Computed values

Compound & Space group & Case & Functional & Remark & Result \\
\hline
low-density amorphous structure of InGaZnO$_{4}$ at 5.53 grams per cubic centimetre & - & O atom (bonded to 3 Ga at 1.84 to 1.97 Å), melt-quench model no. 3, without defects & r²SCAN with semicore states & such values missed their lab check; a learned potential made the glass & ¹⁷O QCC (C_Q) 4.42 MHz \\
quartz (silica) & P3$_{2}$21 & H$_\text{i}$, total magnetization (μB): 0 for q = +1, 1 for q = 0 & DD-r²SCAN & one charge is never the lowest (negative U) & (0/1+) charge transition level above the VBM 7.14 eV; (0/1+) charge transition level below the CBM 3.44 eV \\